First-principles data

r²SCAN gives C₂NbV (#166) a formation energy of -0.54 eV per atom.

r²SCAN predicts that La3Nb2N6 (I4/mmm) (no spin) has a formation energy of -1.57 eV per atom.